First-principles data

GaAl3P4 in P-43m, zinc-for-aluminum substitution (Zn_Al), alloy with an ordered atomic arrangement | r2SCAN meta-GGA | Bader charge of the Zn atom (defect charge -1): 0.66 e
clean GaP(110) slab, reaction Zn (adatom) + Ga (top layer) → Zn (top layer) + Ga (adatom) (incorporation of an adatom), 1.25 nm² supercell | r2SCAN+rVV10 (remark: charges from the smooth valence density) | Bader charge of the Zn atom (as an adatom): 0.29 e | Bader charge of the Zn atom (in the top layer): 0.62 e